DFT results

1. vacant O site in a stack of (010)-oriented monoclinic HfO₂ between TiN(001) contacts with 3.7×10¹⁴ more O atoms per cm², within the monoclinic HfO₂ layer, d = 9.6 Å from the electrode's outermost plane, interface 1, 4 Hf neighbours, 9.4×10¹³ cm^-2: LAK (remark: one site in one model; another charge is nearly as low) charge state at the electrode's Fermi level 0.00 e, number of Bader electrons that the electrode gains from the defect 0.00
2. bare C54 TiSi₂(001) surface, reaction AcOH → OAc* + H* (by O-H scission, with further changes of bonds; AcOH = acetic acid), 1.57 nm² of surface per supercell: optB88-vdW//r2SCAN+rVV10 (remark: r2SCAN+rVV10 missed its lab check on barriers; its electronic state is in doubt; other bonds change too; the slab has a lower form) transition-state energy (relative to the separated reactants) -1.25 eV
3. amorphous SiO₂ with 1.4 free OH groups per nm², one impact of a neutral 25 eV Ar atom, incident along the normal, aimed at a point 0.1 Å from the highest Si atom, on a line that passes 1.28 Å from O at the top and 1.96 Å from H 0.1 Å above the top, slab at 0 K, at the moment of the greatest force on the projectile: r2SCAN (remark: not checked against measurements; one trajectory, not a mean; a learned potential made the glass) potential energy (relative to the slab at rest and the projectile far away) 11.99 eV
4. underdense amorphous InGaZnO₄ of density 5.24 g/cm³, Zn atom (bonded to 4 O; 3.34 Å from the defect) at an O vacancy (charge 0; the missing O was bonded to 2 In and 2 Zn; nearest metals In at 1.5 Å, Zn at 2.3 Å, In at 2.3 Å, Zn at 3.3 Å and Ga at 3.4 Å): HSE06 on r2SCAN geometries (remark: such values missed their lab check; a learned potential made the glass; the sign means little, as η is near 1) quadrupole coupling C_Q of ⁶⁷Zn -30.6 MHz
5. isolated neutral V–Ba atom pair, lowest state identified, negative values mean the barium end is negative: scalar-relativistic r2SCAN dipole moment (0.3 Å apart) 0.86 D, dipole moment (0.35 Å apart) -0.42 D, dipole moment (0.4 Å apart) -2.07 D, dipole moment (0.45 Å apart) -1.52 D, dipole moment (0.5 Å apart) -1.77 D, dipole moment (0.6 Å apart) -2.05 D
6. Be-substituted rocksalt MgO (4 Be_Mg per 16-f.u. cell), one quasi-random cell, (001) film at 0% biaxial strain, space group P1, pseudocubic axes a ≤ b, single domain at 0 K and fixed strain: PBEsol (remark: the same calculation in r2SCAN+rVV10 missed its lab check; r2SCAN+rVV10 misses the rise in permittivity seen in real (Be,Mg)O films) lowest principal static permittivity 9.16, middle principal static permittivity 9.57, highest principal static permittivity 11.9
7. the reaction Al(N(CH3)2)Cl2* → AlCl2* + N(CH3)2* on Al-terminated Al3Ti(110): optB88-vdW//rev-vdW-DF2 (remark: the same calculation in rev-vdW-DF2 missed its lab check) activation barrier from the adsorbed reactant 0.94 eV, energy of the transition state relative to the gas-phase reactant -1.54 eV
8. rutile TiO2 with 1 Si for Ti in 8 formula units, (001) film at 0% biaxial strain, space group C2/m: r2SCAN+rVV10 (remark: not checked against measurements) effective coordination number of Si 5.9, largest displacement of Si from its ideal site 0.00 Å, largest displacement of O from its ideal site 0.16 Å